DFT results

Calculations on potassium at an interstitial site (K_i) in m-hafnia with DD-RSH-CAM (remark: the carriers may be the host's own; a lower state may be missing; this method missed its lab check) yield a transition level ε(+/0) measured from the VBM of 6.04 eV and a donor ionization energy (+/0) of 0.74 eV.
Calculations on W(CO)6 adsorbed on amorphous Al2O3 surface bearing 7.2 OH groups per nm² (1.11 nm² cell) with HSE06-D3(BJ)//r2SCAN+rVV10 (remark: not checked against measurements; includes a surface proton's move; one patch of a glass that a learned potential made; the slab has a lower form) yield a ΔE_ads for the molecularly adsorbed state (negative = stable) of -0.91 eV.
With DFT (PBEsol), we obtain for wurtzite AlN with In on 50% of the cation sites (stress-free, one quasi-random Al24In24N48 cell, uniform polarization reversal through the layered hexagonal structure) (remark: the same calculation in r2SCAN+rVV10 missed its lab check; real films switch at far lower fields) an intrinsic E_c from the steepest slope of the path (forward) of 31.9 MV/cm and an intrinsic coercive field from max. dE/dP along the path, backward switching of 32.0 MV/cm.
With r2SCAN+rVV10, we obtain for RuO4 adsorbed on a full inhibitor layer of butanal (bound by butanal → C4H7O* + ½ H2; 3.8 per nm²) on bare Ru(0001) surface (1.57 nm² cell) (remark: not checked against measurements; it binds more strongly between the inhibitors; the adsorbed precursor is ionized, so this holds only at about one per cell) a ΔE_ads for the molecularly adsorbed state (negative = stable) of -1.10 eV.
Calculations on the gas-phase dissociation YEtCl2⁺ → YEtCl⁺ (rearranged) + Cl with ωB97M-V//ωB97X-D3(BJ) (remark: not checked against measurements) yield an E_diss at 0 K of 3.18 eV.
With optB88-vdW//rev-vdW-DF2, we obtain for the reaction 31 Ni(CH2CHCH2)Cp(g) + 6 Si2Cl6(g) + 18 H2(g) → Ni31Si12(s) + 31 CpH(g) + 31 CH2CCH2(g) + 36 HCl(g) (remark: this method missed its lab check, putting depositions too far uphill) a ΔE_elec of reaction of 34.50 eV, a Gibbs free energy change at 200 °C for gaseous reactants and products each at 1 bar of -1.86 eV, a Gibbs free energy change at 300 °C for gaseous reactants and products each at 1 bar of -8.83 eV and a Gibbs free energy change at 400 °C for gaseous reactants and products each at 1 bar of -15.64 eV.
Calculations on the reaction Mo((CH3)3CN)2(N(CH3)2)2* → Mo((CH3)3CN)(N(CH3)2)2* + (CH3)3CN* on Mo(110) precovered with 1.7 N(CH3)2 per nm² (1.75 nm² cell) with harmonic transition-state theory on r2SCAN+rVV10//rev-vdW-DF2 (remark: the same calculation in rev-vdW-DF2 missed its lab check on clean surfaces' barriers; may be too fast, as any rise to the separated fragments isn't counted) yield a log10 of the forward rate coefficient in s⁻¹ at 200 °C of 12.2, a log10 of the forward rate coefficient in s⁻¹ at 300 °C of 12.4, a log10 of the forward rate coefficient in s⁻¹ at 400 °C of 12.5 and a log10 γ (reaction probability per gas-phase collision with the surface, no blocking by the layer, 300 °C) of 0.0.
Calculations on a Zn atom (bonded to 5 O; 3.40 Å from the defect) at an O vacancy holding one H (charge -1; as H on metal; the missing O was bonded to 1 In, 1 Ga and 1 Zn; nearest metals In at 1.7 Å, Ga at 1.8 Å, Zn at 2.1 Å, Zn at 2.8 Å and Ga at 3.1 Å) in InGaZnO4 (amorphous, quench rate = 3 K/ps) with DFT (r2SCAN) (remark: not checked against measurements; a learned potential made the glass; metals trap two of the electrons, and in HSE06 such forms are almost never as stable as charge +1; without the cell's charged background, about 0.2 eV higher per unit of positive charge; with the core hole its sign may differ) yield a Zn 1s BE shift (initial state only) vs. mean Zn BE of the defect-free film of -0.09 eV and an initial-state ΔBE(Zn 1s) vs. the same atom without the defect of 0.01 eV.
Calculations on the (011) surface of non-polar orthorhombic (Pbcn) Hf0.5Zr0.5O2 (with water at a chemical potential of -1.0 eV from a free molecule's energy at 0 K, lowest termination found) with r2SCAN+rVV10 (remark: not checked against measurements) yield a surface energy of 1.94 J/m² and a water coverage of 0 H2O per nm².
Calculations on ion-pair production in the gas phase (e + P(NH2)2 → P(NH2)⁺ + NH2⁻ + e) with r2SCAN-D4//ωB97X-D3(BJ) (remark: not checked against measurements) yield a thermochemical reaction threshold ΔE(0 K) of 10.22 eV.
Calculations on interstitial Ta in diamond cubic Si (space group Fd-3m) (in its lowest form at each charge) with hybrid DFT (HSE06) (remark: the spin is unsure) yield a (+1/0) charge transition level above the VBM at -1.5% hydrostatic volume change of 0.600 eV, a (+1/0) charge transition level above the VBM at +1.5% hydrostatic volume change of 0.647 eV, a (+1/0) transition level above the valence band maximum under -2% biaxial (001) in-plane strain, for the lowest-energy orientation of 0.490 eV, a (+1/0) transition level above the valence band maximum under +2% biaxial (001) in-plane strain, for the lowest-energy orientation of 0.500 eV, a CTL (+1/0) from the valence band edge at -1% strain, [110] uniaxial loading, most favourable orientation of 0.536 eV and a CTL (+1/0) from the valence band edge at +1% strain, [110] uniaxial loading, most favourable orientation of 0.587 eV.
Calculations on a Si atom (bonded to 3 O at 1.58 to 1.74 Å and 1 N at 1.69 Å; 1.8 Å from the defect's centre; 1.6 Å into the amorphous Si4O5N2 from the interface) at an N vacancy (charge +1; 3.0 Å into the amorphous Si4O5N2 from the interface) in a stack of Si4O5N2 on (001) silicon with HSE06 ΔSCF (remark: atoms' shifts narrowly missed their lab check; one small model of the interface; atoms move off their sites; the frozen core made Si's shifts 12% too large in test molecules; includes this model's interface dipole) yield a Si 2p BE shift (zero at the mean line inside defect-free Si) of 4.29 eV.
Calculations on a Si vacancy near the pseudomorphic Si0.5Ge0.5/Si(001) interface (2.1 Å into the Si0.5Ge0.5 from interface 1, at a site bonded to 2 Ge + 2 Si) with hybrid DFT (HSE06) (remark: one site in one model; this method missed its lab check) yield an isotropic HFCC (29Si) of the atom with the largest spin population, charge state -1 of -395.9 MHz.
Calculations on the gas-phase reaction Al(CH3CH(CH3)O)(CH3)2 + Si(OCH3)(OSiH3)3 → Al(OSi(OSiH3)3)(CH3)2 + CH3CH(CH3)OCH3 (second reactant: a molecular model of a methoxy group; surface modeled: silica) with transition-state theory with Eckart tunneling on PW6B95-D3(BJ)//ωB97X-D3(BJ) (remark: not checked against measurements) yield a log₁₀[k_∞(100 °C)/(cm³ molec⁻¹ s⁻¹)] of -34.0, a log₁₀[k_∞(200 °C)/(cm³ molec⁻¹ s⁻¹)] of -30.6, a log₁₀[k_∞(300 °C)/(cm³ molec⁻¹ s⁻¹)] of -28.4 and a log₁₀[k_∞(400 °C)/(cm³ molec⁻¹ s⁻¹)] of -26.7.
With rev-vdW-DF2, we obtain for tetragonal ditantalum boride (space group I4/mcm) (remark: not checked against measurements; has imaginary modes) a harmonic formation enthalpy at 298 K of -0.540 eV per atom.
With harmonic transition-state theory on rev-vdW-DF2, we obtain for the dissociation of CH3CH* into CH3* and CH* on Mo/N-terminated β-Mo2N(001) (remark: this method missed its lab check on barriers) a log10 of the forward rate coefficient in s⁻¹ at 200 °C of 6.6, a log10 of the forward rate coefficient in s⁻¹ at 300 °C of 7.7, a log10 of the forward rate coefficient in s⁻¹ at 400 °C of 8.6 and a log10 of the reverse rate constant in s⁻¹ at 300 °C, per site at unit coverages of 2.0.